We ran r2SCAN with HSE06's shift on amorphous As36S32Se32 (remark: a learned potential made the glass; this method failed a lab check: Tauc gap, between like materials) and found that its theoretical optical gap E_opt from Tauc extrapolation is 1.82 eV.

We ran r2SCAN with HSE06's shift on amorphous Si oxynitride with 87% N (remark: a learned potential made the glass) and found that its theoretical optical gap E_opt from Tauc extrapolation is 4.73 eV and its n at 633 nm is 1.977.

When a-Si0.67La0.2Zr0.13OxNy (N/(N+O) = 0.35) is calculated with r2SCAN with HSE06's shift (remark: a learned potential made the glass), the theoretical optical gap E_opt from Tauc extrapolation is 4.08 eV and the n at 633 nm is 1.929.

We ran r2SCAN with HSE06's shift on amorphous Si71Al17Ge12 oxide (remark: a learned potential made the glass) and found that its theoretical optical gap E_opt from Tauc extrapolation is 5.79 eV and its n at 633 nm is 1.489.

When amorphous Ta75Ba25 oxide is calculated with r2SCAN with HSE06's shift (remark: a learned potential made the glass), the theoretical optical gap E_opt from Tauc extrapolation is 4.94 eV and the n at 633 nm is 1.979.

When a-Ge32Sb27Te27Se14 is calculated with r2SCAN with HSE06's shift (remark: a learned potential made the glass; this method failed a lab check: Tauc gap, between like materials), the theoretical optical gap E_opt from Tauc extrapolation is 0.426 eV.

When a-Bi2O3-WO3 (42.9 mol% Bi2O3, balance WO3) is calculated with r2SCAN with HSE06's shift (remark: a learned potential made the glass), the theoretical optical gap E_opt from Tauc extrapolation is 3.62 eV and the n at 633 nm is 2.232.

We ran r2SCAN with HSE06's shift on a-Se55Sb18Ge16Te11 (remark: a learned potential made the glass; this method failed a lab check: Tauc gap, between like materials) and found that its theoretical optical gap E_opt from Tauc extrapolation is 1.44 eV.

We ran r2SCAN with HSE06's shift on a-Sn0.8In0.2O1.9 (remark: a learned potential made the glass) and found that its theoretical optical gap E_opt from Tauc extrapolation is 2.13 eV and its n at 633 nm is 2.091.

We ran r2SCAN with HSE06's shift on a-Si0.81Al0.12Zr0.07OxNy (N/(N+O) = 0.66) (remark: a learned potential made the glass) and found that its theoretical optical gap E_opt from Tauc extrapolation is 3.52 eV and its n at 633 nm is 1.944.

When a-Al0.62B0.2Si0.18OxNy (N/(N+O) = 0.5) is calculated with r2SCAN with HSE06's shift (remark: a learned potential made the glass), the theoretical optical gap E_opt from Tauc extrapolation is 4.70 eV and the n at 633 nm is 1.832.

We ran r2SCAN with HSE06's shift on a-Si0.72Ca0.17Y0.11OxNy (N/(N+O) = 0.59) (remark: a learned potential made the glass) and found that its theoretical optical gap E_opt from Tauc extrapolation is 4.86 eV and its n at 633 nm is 1.898.

We ran r2SCAN with HSE06's shift on a-ZrO2-Ta2O5-Nb2O5 (20.9 mol% Ta2O5 and 9.8 mol% Nb2O5, balance ZrO2) (remark: a learned potential made the glass) and found that its theoretical optical gap E_opt from Tauc extrapolation is 4.57 eV and its n at 633 nm is 2.173.

When a-Al2O3-SiO2-HfO2 (37 mol% SiO2 and 14.8 mol% HfO2, balance Al2O3) is calculated with r2SCAN with HSE06's shift (remark: a learned potential made the glass), the theoretical optical gap E_opt from Tauc extrapolation is 6.05 eV and the n at 633 nm is 1.671.

When a-Al0.51Ca0.27Ba0.22OxNy (N/(N+O) = 0.5) is calculated with r2SCAN with HSE06's shift (remark: a learned potential made the glass), the theoretical optical gap E_opt from Tauc extrapolation is 3.04 eV and the n at 633 nm is 2.019.

When a-GeO2-SiO2-B2O3 (30.5 mol% SiO2 and 13 mol% B2O3, balance GeO2) is calculated with r2SCAN with HSE06's shift (remark: a learned potential made the glass), the theoretical optical gap E_opt from Tauc extrapolation is 5.75 eV and the n at 633 nm is 1.556.